{"formula": "RuTi", "sg": "Pm-3m", "case": "F trapped at a vacancy of Ru, F next to 1 Ru and 4 Ti", "xc": "r2SCAN meta-GGA", "vibrational energy ħω of F in the fixed host (lowest of three modes) [meV]": 33, "vibrational energy ħω of F in the fixed host (middle of three modes) [meV]": 33, "vibrational energy ħω of F in the fixed host (highest of three modes) [meV]": 48}
{"formula": "Mo2C", "sg": "#60", "case": "F(i) migration, at the highest saddle for diffusion along [001], F next to 5 Mo and 2 C", "xc": "r2SCAN meta-GGA", "vibrational energy ħω of F in the fixed host (lower of two modes across the path) [meV]": 31, "vibrational energy ħω of F in the fixed host (higher of two modes across the path) [meV]": 63}
{"formula": "Al2Pt", "sg": "#225", "case": "fluorine interstitial defect, most stable site, F next to 2 Al, host Pt displaced off the lattice sites", "xc": "r2SCAN meta-GGA", "vibrational energy ħω of F in the fixed host (lowest of three modes) [meV]": 20, "vibrational energy ħω of F in the fixed host (middle of three modes) [meV]": 37, "vibrational energy ħω of F in the fixed host (highest of three modes) [meV]": 39}
{"formula": "IrSi", "sg": "Pnma", "case": "F migration by the interstitial mechanism, at rest F takes a site of Si and pushes that atom out, at the highest saddle for diffusion in three dimensions, F next to 2 Si and 3 Ir", "xc": "r2SCAN meta-GGA", "vibrational energy ħω of F in the fixed host (lower of two modes across the path) [meV]": 23, "vibrational energy ħω of F in the fixed host (higher of two modes across the path) [meV]": 46}